| compound | case | method | remark | result |
|---|---|---|---|---|
| amorphous In-Ga-Zn oxide (In:Ga:Zn = 1:4:1) | O atom (of a hydroxyl; neighbours Zn at 2.01 Å (which has 4 O), In at 2.27 Å (5 O), In at 2.62 Å (7 O); H at 0.970 Å; 0.97 Å from the defect) at interstitial H (charge +1; as a hydroxyl; nearest metals Zn at 2.4 Å, In at 2.7 Å, In at 2.8 Å, Zn at 2.9 Å and Ga at 3.2 Å) | HSE06 ΔSCF on r2SCAN geometries | a learned potential made the glass; without the cell's charged background, about 0.2 eV higher per unit of positive charge | O 1s core-level binding energy shift relative to the O average in the defect-free film 1.88 eV |
| amorphous gallium zinc oxide with an atomic Ga:Zn ratio of 2:1 | O atom (neighbours Ga at 1.82 Å (which has 4 O), Zn at 1.87 Å (4 O), Zn at 2.02 Å (4 O); 3.33 Å from the defect) at an O vacancy holding one H (charge -1; as H on metal; the missing O was bonded to 3 Ga; nearest metals Ga at 1.2 Å, Ga at 1.8 Å, Ga at 2.8 Å, Ga at 2.9 Å and Zn at 3.5 Å) | r2SCAN ΔSCF | not checked against measurements; a learned potential made the glass; metals trap two of the electrons; without the cell's charged background, about 0.2 eV higher per unit of positive charge | O 1s core-level binding energy shift relative to the O average in the defect-free film -0.76 eV |
| Al2O3 on InGa3Zn2O8 (both amorphous) | O atom (bonded to 3 Al at 1.74 to 1.99 Å; 2.5 Å from the defect's centre; 5.3 Å into the amorphous Al2O3 from the interface) at an O vacancy (charge +2; 5.2 Å into the amorphous Al2O3 from the interface) in a stack | r2SCAN ΔSCF on HSE06 geometries | atoms' shifts narrowly missed their lab check; one small model of the interface | O 1s BE shift (reference: mean peak position inside the amorphous Al2O3, defect absent) 0.31 eV |
| bare GaN(10-10) surface | O atom (bonded to N and Ga of the surface) of adsorbed atomic O, adsorption density 1.01 nm⁻² | HSE06 ΔSCF on r2SCAN+rVV10 geometries | not checked against measurements | O 1s XPS peak shift in binding energy, referenced to O with 2 bonded H neighbours in H2O vapour -4.48 eV |
| amorphous Al2O3 between TaN(001) electrodes with 4.8 more O per nm² | O atom (bonded to 1 Si at 1.69 Å, 1 Al at 1.84 Å and 1 Ta at 2.23 Å; bonded to the added Si; 2.1 Å into the amorphous Al2O3 from the electrode's outer plane) at Si on Al's site (2.9 Å into the amorphous Al2O3 from the electrode's outer plane) in a stack | PBEsol ΔSCF on r2SCAN geometries | atoms' shifts narrowly missed their lab check; one small model of the interface; the stack has a lower, rebuilt form; the shift's zero is unsure by a few tenths of an eV | O 1s CLS vs. the mean BE 3–5.5 Å from the metal in defect-free a-Al2O3 0.55 eV; initial-state O 1s binding-energy shift with respect to the mean peak position 3–5.5 Å from the metal in amorphous Al2O3 without the defect 1.08 eV; final-state component of the O 1s CLS vs. the mean line in defect-free a-Al2O3 at 3–5.5 Å from the metal -0.53 eV |
| a-InGaZnO (In:Ga:Zn = 3:2:1) | O atom (of a hydroxyl; neighbours Zn at 2.01 Å (which has 4 O), Ga at 2.03 Å (5 O), Zn at 2.12 Å (4 O); H at 0.992 Å; 0.99 Å from the defect) at interstitial H (charge +1; as a hydroxyl; nearest metals Ga at 2.4 Å, Zn at 2.4 Å, Zn at 2.6 Å, In at 2.6 Å and In at 2.7 Å) | LAK ΔSCF on r2SCAN geometries | a learned potential made the glass; without the cell's charged background, about 0.2 eV higher per unit of positive charge | O 1s core-level binding energy shift relative to the O average in the defect-free film 0.99 eV |
| Al2O3 on InGaZn4O7 (both amorphous) | O atom (bonded to 3 Al at 1.73 to 2.00 Å; 2.4 Å from the defect's centre; 2.1 Å into the amorphous Al2O3 from the interface) at Zn on Al's site (charge -1; 0.2 Å into the amorphous InGaZn4O7 from the interface) in a stack | r2SCAN ΔSCF on HSE06 geometries | atoms' shifts narrowly missed their lab check; one small model of the interface | O 1s BE shift (reference: mean peak position inside the amorphous Al2O3, defect absent) -1.17 eV |
| Al2O3/Si(001) | O atom (bonded to 2 Si at 1.72 to 1.75 Å and 1 Al at 1.99 Å; 5.5 Å from the defect's centre; 0.1 Å into the amorphous Al2O3 from the interface) at interstitial H (charge +1; 1.5 Å into the amorphous Al2O3 from the interface) in a stack | PBEsol ΔSCF on HSE06 geometries | atoms' shifts narrowly missed their lab check; one small model of the interface | O 1s BE shift (reference: mean peak position inside the amorphous Al2O3, defect absent) 0.98 eV; O 1s binding energy shift due to initial-state effects, relative to the line averaged over the interior of the amorphous Al2O3 before the defect is introduced 1.87 eV; screening contribution to the O 1s binding-energy shift with respect to the average inside the a-Al2O3 without the defect -0.89 eV |